{"compound": "dissociation of adsorbed N₂H₄ into 2 adsorbed NH₂ on Ru(0001) at an acac precoverage of 2.5 nm⁻²", "system": "1.59 nm² cell, acac: acetylacetonate", "method": "rev-vdW-DF2", "remark": "this method missed its lab check on clean surfaces' barriers; the clean surface's cell may differ in width", "transition-state energy relative to that on the clean surface, both referenced to the gas phase [eV]": -0.16}
{"compound": "the reaction Rh(acac)3* + O* → Rh(CH3C(O)CHC(CH2)O)(acac)2* + OH* on Rh(111) precovered with 5.1 O per nm²", "system": "1.57 nm² cell, acac: acetylacetonate", "method": "RPBE//rev-vdW-DF2", "remark": "the clean surface's cell may differ in width", "transition-state energy relative to that on the clean surface, both referenced to the gas phase [eV]": 2.08}
{"compound": "the reaction MoO2F2* → MoOF2* + O* on Mo(110) precovered with 23.2 B per nm²", "system": "1.12 nm² cell", "method": "r²SCAN+rVV10//rev-vdW-DF2", "remark": "the same calculation in rev-vdW-DF2 missed its lab check on clean surfaces' barriers; the clean surface was searched harder than the layer", "transition-state energy relative to that on the clean surface, both referenced to the gas phase [eV]": 3.12}
{"compound": "the reaction Cu(acac)2* → Cu(CH3C(O)CHC(CH2)O)(acac)* + H* on Al-terminated θ-CuAl2(001) precovered with 5.5 C2H5 per nm²", "system": "1.83 nm² cell, acac: acetylacetonate", "method": "optB88-vdW//rev-vdW-DF2", "remark": "the same calculation in rev-vdW-DF2 missed its lab check on clean surfaces' barriers; the surface itself rearranges; the layer rearranges into a higher form than its reference, and a lower one may exist; it binds differently on the clean surface", "transition-state energy relative to that on the clean surface, both referenced to the gas phase [eV]": 3.74}
{"compound": "the reaction MoO2Cl2* → MoOCl2* + O* on Si-terminated tetragonal MoSi2(112) precovered with 7.3 O per nm²", "system": "1.24 nm² cell", "method": "RPBE//rev-vdW-DF2", "remark": "the layer has a lower arrangement that the search missed; the surface itself rearranges; may include a further rebuilding of the surface; only an estimate, as no saddle converged; the clean surface's value is doubtful", "transition-state energy relative to that on the clean surface, both referenced to the gas phase [eV]": -0.35}
{"compound": "reaction N2H4* → 2 NH2* on Ir(111) precovered with 1.9 (MeCp) per nm²", "system": "supercell area of 1.61 nm²", "method": "RPBE//rev-vdW-DF2", "remark": "the clean surface's cell may differ in width", "transition-state energy relative to that on the clean surface, both referenced to the gas phase [eV]": 0.71}
{"compound": "reaction Al(C2H5)3* → Al(C2H5)2* + C2H5* on Al/Ni-terminated NiAl(110) precovered with 6.4 CO per nm²", "system": "supercell area of 0.94 nm²", "method": "r²SCAN+rVV10//rev-vdW-DF2", "remark": "the same calculation in rev-vdW-DF2 missed its lab check on clean surfaces' barriers; the saddle has no imaginary mode on a rigid slab; it binds differently on the clean surface", "transition-state energy relative to that on the clean surface, both referenced to the gas phase [eV]": 0.43}
{"compound": "the reaction SiH3Cl* → SiH3* + Cl* on Si-terminated C54-TiSi2(111) precovered with 8.8 Si per nm²", "system": "1.36 nm² cell", "method": "optB88-vdW//rev-vdW-DF2", "remark": "the same calculation in rev-vdW-DF2 missed its lab check on clean surfaces' barriers; the clean surface's value is doubtful", "transition-state energy relative to that on the clean surface, both referenced to the gas phase [eV]": 0.27}